Simulation summary

An H atom (of a hydroxyl; nearest O at 0.968 and 2.73 Å; its O has Zn at 1.97 Å (which has 4 O), In at 2.16 Å (3 O), In at 2.55 Å (6 O)) at interstitial H (charge -1; as a hydroxyl; nearest metals Zn at 2.4 Å, In at 2.6 Å, In at 3.0 Å, Ga at 3.2 Å and Ga at 3.2 Å) in InGaZnO4 (amorphous, low density, 5.24 g/cm³) was studied in HSE06 on r2SCAN geometries (remark: such values missed their lab check, which had only other elements; a learned potential made the glass; metals trap two of the electrons, and in HSE06 such forms are almost never as stable as charge +1; includes a lasting rearrangement of the glass), where its C_Q (e²qQ/h) of ²H equals 0.297 MHz and its EFG asymmetry parameter η equals 0.03.
an α-In2Se3-type monolayer of In2S3 (at -4% biaxial strain, in a form with sixfold metals and the middle anion centred (AbCaB), on the polar form's lattice) was studied in HSE06 on r2SCAN+rVV10 geometries (remark: not checked against measurements), where its ΔE_tot w.r.t. the polar polymorph equals -37.10 meV per 5-atom cell.